Computed values

Task: estimate the r2SCAN with spin–orbit coupling result for trigonal ordered K1.5Na0.5MgCl4 [P-3m1].
Answer: valence-band spin splitting 0.00 meV, valence-band spin-splitting coefficient α 0.00 eV Å, conduction-band spin splitting 0.00 meV and k-linear conduction-band spin-splitting coefficient 0.00 eV Å

Task: estimate the DFT-HSE06 result for monoclinic BSeCl [C2/m].
Answer: computed minimum direct band gap 2.98 eV and computed band gap with SOC 2.88 eV